According to PBEsol, hexagonal Ba2SrI6 (P-62m, No. 189) (-1.6% [11-20] uniaxial strain) has a calculated band gap E_g of 2.67 eV.
According to HSE06, Ni5Cu (P-6m2) (-0.75% biaxial strain in the (0001) plane) has a calculated band gap E_g of 0.00 eV.